Calculated properties

Hf10Ga6N (P-31m), (10-11) surface, 8.7 Å film by HSE06 => density of states N(E) averaged over approximately E<sub>F</sub> ± 0.2 eV 0.559 states/eV per atom
Y<sub>2</sub>Co<sub>2</sub>Zn(100) slab (Immm), 8.1 Å thick by PBEsol => density of states N(E) averaged over approximately E<sub>F</sub> ± 0.2 eV 0.907 states/eV per atom
CaFeNiAs<sub>2</sub>(100) slab (I-4m2), 6.0 Å thick by r²SCAN (remark: not the ground state) => density of states N(E) averaged over approximately E<sub>F</sub> ± 0.2 eV 0.561 states/eV per atom, spin polarisation in the vicinity of the Fermi level 3.60 %, largest on-site spin moment 2.813 μB
fluorite-type PtAl<sub>2</sub>(311) slab, 10.7 Å thick by PBEsol (remark: doubtful) => density of states N(E) averaged over approximately E<sub>F</sub> ± 0.2 eV 0.496 states/eV per atom